Simulation summary

When an O atom (in HO2; bonded to H and O; donating an H bond to O) of reacted O3 (split into HO2 (with H from the slab, on Hf) and H2NO (with NH2 from the slab, with no bond to the surface)) on aminated monoclinic HfO2(001), with 3.8 bridging NH2 and 3.8 bridging OH per nm² (coverage 0.95 per nm²) is calculated with r2SCAN+rVV10 (remark: the surface is metastable, as it has a lower form; other products may be lower), the bond length O-H is 1.01 Å, the bond length O-O is 1.39 Å, the hydrogen-bond length from H to its acceptor (donated to O) is 1.59 Å and the height above the adsorbate-free surface's top heavy atom is 1.5 Å.
We ran ωB97X-D3(BJ) on gaseous ScCl3(PMe3) (name: trichloro(trimethylphosphine)scandium) and found that its zero-point energy is 3.245 eV.
We ran PBEsol on RP Sr4Ti3O10 ((001) film clamped to the lattice of LaNiO3, space group Cmce) (remark: not checked against measurements; the Ruddlesden-Popper cell can't hold tilts that may lower it) and found that its lowest zone-center optical phonon (34-atom cell, no LO-TO splitting) is 75 cm-1 and its highest zone-center optical phonon (34-atom cell, no LO-TO splitting) is 858 cm-1.
We ran RPBE//rev-vdW-DF2 on CH3CH2C on Si-terminated Mo5Si3(110) (remark: the same calculation in rev-vdW-DF2 missed its lab check) and found that its formation energy (against CH4(g) and H2(g)) is 2.85 eV.
We ran ωB97M-V//ωB97X-D3(BJ) on the gas-phase protolysis TaI5 + HBr → TaBrI4 + HI (remark: this method missed its lab check on activation energies) and found that its activation enthalpy at 298 K (from separated reactants, singlet path) is 14.8 kJ/mol.
When aqueous [Cr(HSO4)(H2O)5]²⁺ (octahedral, quartet, ligand bound by 1 sulfuryl O, protonated at sulfuryl O; ligand, in any protonation state: sulfate) is calculated with ωB97M-V/SMD//B3LYP-D4 with no outer waters, the intrinsic atomic orbital charge on Cr is 1.60 e, the intrinsic atomic orbital charge on the hydrogen sulfate ligand is -0.68 e, the mean intrinsic atomic orbital charge per water ligand is 0.22 e, the intrinsic atomic orbital charge on the most positive H is 0.459 e and the spin population on Cr is 2.93.
When Al(C2H5)3 on γ-TiAl(110), Al-terminated, precovered with Ti (19.0 nm⁻²) (slab cell with a surface area of 1.37 nm²) is calculated with rev-vdW-DF2 (remark: the surface itself rearranges; the layer rearranges into a lower form than its reference; it may split as it lands), the shortest bond from adsorbate Al to surface Ti is 2.71 Å, the shortest bond from adsorbate C to surface Ti is 2.27 Å, the shortest bond from adsorbate H to surface Ti is 2.12 Å, the longest Al-C bond length within the adsorbate is 2.19 Å, the C-H bond length within the adsorbate is 1.14 Å and the longest C-C bond length within the adsorbate is 1.54 Å.
When CdSe (F-43m) (in tension along [110], other stresses relaxed) is calculated with PBEsol, the true tensile stress (at 15% tensile strain) is 5.01 GPa, the true tensile stress (at 17.5% tensile strain) is 5.23 GPa, the true tensile stress (at 20% tensile strain) is 5.24 GPa, the true tensile stress (at 21.2% tensile strain) is 5.19 GPa and the true tensile stress (at 22.5% tensile strain) is 4.82 GPa.
We ran HSE06 ΔSCF on r2SCAN+rVV10 geometries on a surface Al atom (bonded to 3 O, and to F of the adsorbate; 0.5 Å above the adsorbate-free surface's top heavy atom) beside the adsorbed product of the step WF5* → WF4* + F* (earlier: WF6 dissociates at its bond to F) on bare (0001) surface of α-Al2O3 (θ = 0.73 nm⁻²) (remark: its lab check passed, but had no case like this; its calibration, in a metal, may not carry over; the product may have lower forms) and found that its core-level Al 2p3/2 binding energy (from the vacuum level of the adsorbate-free surface, calibrated to one measured line) is 77.57 eV.
When polar orthorhombic (Pca21) HfO2 with La on 6.25% of the cation sites and compensating vacancies on 1.56% of the O sites, with the dopants filling adjacent cation planes in turn, normal to the polar phase's c axis (stress-free, Hf30La2O63 cell, single domain, axis 1 the long one and 3 along the polarization as counted from fluorite) is calculated with r2SCAN (remark: not checked against measurements), the piezoelectric constant e33 is -1.41 C/m², the piezoelectric constant e31 is -1.92 C/m², the piezoelectric constant e32 is -1.56 C/m², the piezoelectric constant e15 is -0.32 C/m² and the piezoelectric constant e24 is 0.63 C/m².
We ran r2SCAN on the (100) facet of GaNi (Pm-3m, cubic) (asymmetric Ga/Ni-terminated (1×1) slab, 17.3 Å thick, cut across a 1.44 Å interlayer gap and relaxed, top Ga atom of the Ga face) (remark: r2SCAN probably overstates the clean faces' magnetism) and found that its outward displacement from the bulk site is 0.02 Å, its lateral displacement from the bulk site is 0.00 Å, its Bader charge is 0.19 e and its shortest Ga-Ni distance is 2.493 Å.
We ran r2SCAN with HSE06 band edges on Si at an interstitial site (Si_i) in C-type Sc2O3 (remark: a lower state may be missing; a charge may not be stable; the host's gap may be too narrow) and found that its transition level above valence band (+1/0) is 4.50 eV and its transition level below conduction band (+1/0) is 1.19 eV.
We ran r2SCAN+rVV10 on the etch step *SH + *SH → *S + H2S(g) (H2S forming from SH and a neighbouring SH; once the site has reacted with 2 HCl) on clean zincblende ZnS(110) (1.22 nm² slab cell) (remark: not checked against measurements; other bonds change too; the initial surface may have a lower form) and found that its reaction energy (to the adsorbed products, before desorption) is 0.53 eV.
We ran r2SCAN+rVV10//rev-vdW-DF2 on the reaction Hf(cyclo[CCHCHCHCH])CpCl* → Hf(cyclo[CCHCHCHCH])(Cp)* + Cl* on Hf/N-terminated HfN(100) (remark: this method puts whole depositions too far uphill) and found that its reaction energy (each species adsorbed separately) is 0.25 eV.
We ran r2SCAN+rVV10 with HSE06 band edges on Si replacing Se (Si_Se) in orthorhombic Sb2Se3 (4c Wyckoff site, 3 Sb neighbors at an average of 2.87 Å, chemical potentials referenced to the elemental phases (Δμi = 0)) (remark: not checked against measurements) and found that its formation energy with Fermi level in mid gap is 1.97 eV and its most stable charge with Fermi level in mid gap is 0.00 e.
When P replacing Al (P_Al) in luzonite AlGa3As4 (P-43m, cubic) (ordered alloy, elemental reference states for all atomic chemical potentials) is calculated with HSE06 (remark: not checked against measurements), the formation energy with Fermi level in mid gap is 3.09 eV, the most stable charge with Fermi level in mid gap is 1 e, the formation energy with Fermi level at valence band top (charge +2) is 1.42 eV, the formation energy with Fermi level at valence band top (charge +1) is 2.25 eV and the formation energy with Fermi level at valence band top (charge 0) is 3.25 eV.